DFT results

GGA-PBEsol predicts that Pd5Ni(110) (P4/mmm, #123) (slab thickness = 7.7 Å) has a work function of 5.2 eV.

r²SCAN gives a (001)-oriented slab of CaLaSi2 (film thickness ~13 Å, plane indexed on the ordered lattice, Ga replacing the outermost Si atoms) a work function of 4.1 eV.

BEEF-vdW predicts that a two-dimensional crystal of TaMn2S6 has a work function of 5.7 eV.

TM predicts that the (100) surface of WRu3 (I4/mmm) (5.7 Å film) has a work function of 4.8 eV.

r²SCAN+D3(BJ) predicts that a two-dimensional crystal of ordered Hf0.5Zr0.5S1.25Te0.75 (Pm, #6) (3-layer) (remark: doubtful) has a work function of 5.1 eV.

r²SCAN predicts that Cu8In(100) (I4/mmm, #139) (slab thickness = 7.8 Å) (remark: doubtful) has a work function of 4.5 eV.

BEEF-vdW predicts that the (001) surface of Ba2LaO3 (Immm) (11.5 Å film) has a work function of 2.7 eV.

r²SCAN predicts that the (001) surface of TiPt2Zn2 (C2/m) (13.3 Å film) has a work function of 4.6 eV.

GGA-PBEsol predicts that V7Fe6(10-11) (R-3m, #166) (slab thickness = 8.0 Å) (remark: doubtful) has a work function of 4.3 eV.

GGA-PBEsol gives a (100)-oriented slab of Zr2Sn (around 8 angstroms thick, outermost tin swapped out for germanium) a work function of 3.3 eV.

r²SCAN gives Hf3TaMn4(110) (P4/mmm, #123) (slab thickness = 6.6 Å) (remark: doubtful) a work function of 4.4 eV.

r²SCAN predicts that a (110)-oriented slab of Hf2Au3Cu (around 7 angstroms thick, outermost gold swapped out for silver) has a work function of 4.5 eV.

r²SCAN gives Ca3InO(11-20) (P63/mmc, #194) (slab thickness = 10.2 Å) a work function of 3.4 eV.

HSE gives the (10-10) surface of IrNi (R-3m) (4.6 Å film) a work function of 5.2 eV.

GGA-PBEsol gives a (10-11) film of Zn4Al (about 10 Å thick ({733} on the underlying cubic axes), with Ag for the outermost Zn) a work function of 4.3 eV.

r²SCAN+rVV10 gives YbNi4P2(001) (P42/mnm, #136) (slab thickness = 5.3 Å) a work function of 4.0 eV.

r²SCAN predicts that the (110) surface of Ag2Cu7 (I4/mmm) (3.9 Å film) has a work function of 4.7 eV.

r²SCAN gives TaCu2(11-20) (P6/mmm, #191) (slab thickness = 6.3 Å) a work function of 5.0 eV.

GGA-PBEsol gives a (110)-oriented slab of Sc3Pd2Zn (around 9 angstroms thick, outermost palladium swapped out for nickel) a work function of 3.6 eV.

r²SCAN predicts that Ag8In2Sn(001) (C2/m, #12) (slab thickness = 12.7 Å) has a work function of 4.2 eV.

vdW-DF3-opt2 gives the (010) surface of Pd2Ni3GeSi3 (Amm2) (10.7 Å film) a work function of 4.9 eV.

SG4 gives the (010) surface of Ba2PtPd (P21/m) (6.9 Å film) a work function of 2.5 eV.

HSE predicts that Mg3Ir2Ag(110) (P4/mmm, #123) (slab thickness = 6.7 Å) has a work function of 4.3 eV.

optB88-vdW gives Ag2CuInSe4(100) (I-42m, #121) (slab thickness = 10.7 Å) a work function of 5.7 eV.